Computed values

[rev-vdW-DF2] the reaction Ir(CH2CHCHCH2)(Cp)* → Ir(Cp)* + CH2CHCHCH2* on Ir(211) precovered with 1.6 (Cp) per nm², 1.82 nm² cell (remark: the barrier may be too high, as the path starts above the reactants' lowest state): Ir-C bond length in the transition state (breaking bond) = 2.57 angstrom, ν‡ (magnitude of the imaginary frequency, fixed slab) = 99 cm-1, net QTAIM charge on the adsorbate in the transition state = 0.02 e, change in forward activation energy on including zero-point energy = -0.02 eV